Computed values

Q: What does PBEsol ΔSCF on HSE06 geometries give for a C atom (bonded to 4 Si at 1.87 to 1.90 Å; 2.4 Å from the defect's centre; 3.3 Å into the 4H-SiC from the interface at the C face (000-1) of 4H-SiC) at interstitial H (charge 0; spin moment 1 μB; 2.1 Å into the 4H-SiC from the interface at the C face (000-1) of 4H-SiC) in a stack of nitrided SiO₂ film on the polar 4H-SiC surfaces (remark: atoms' shifts narrowly missed their lab check; one small model of the interface)?
A: The initial-state component of the C 1s binding-energy shift, referenced to the average peak position inside pristine 4H-SiC is 0.05 eV and the core-hole screening component of the carbon 1s XPS shift from the mean peak position inside the 4H-SiC without the defect is 0.01 eV.

Task: estimate the r²SCAN ΔSCF on r²SCAN+rVV10 geometries result for a C atom (bonded to O and 3 C) of intact adsorbed tBuOH on bare Cu(111) (coverage 1.14 per nm²) (remark: not checked against measurements).
Answer: initial-state part of the C 1s shift (relative to C bonded to O and 3 C in gaseous tBuOH, after adding the adsorbate-free surface's work function) 1.49 eV

Q: What does r²SCAN ΔSCF on r²SCAN+rVV10 geometries give for a C atom (in C6H14NSi; bonded to 3 H and C; one of 4 alike) of reacted SiH3(NiPr2) (split into C6H14NSi (on Pd) and 3 × H (on Pd)) on adsorbate-free Pd (111) facet (0.95 nm⁻² coverage) (remark: not checked against measurements; other products may be lower)?
A: The initial-state term of ΔE_B(C 1s) relative to C bonded to 3 H and C in gaseous SiH₃(NiPr₂) (adsorbate-free work function φ added to the surface E_B) is 1.04 eV.